First-principles data

The band of the O-H stretch of hydrogen-bonded OH bonded to Hf (mixed with the O-H stretch of weakly hydrogen-bonded OH bonded to Si; one mode per cell) at the reacting site after the step O-HfBr3* + H2O → O-HfBr2(OH)* + HBr (earlier: HfBr4 binds at O-H and loses Br as HBr) on OH-terminated α-cristobalite SiO2(101) with 4.9 single Si-OH groups per nm² (1.6 nm² cell) was studied in GGA-PBEsol (remark: the product may have lower forms), where its average length of the bonds undergoing the stretching vibration equals 0.987 angstrom.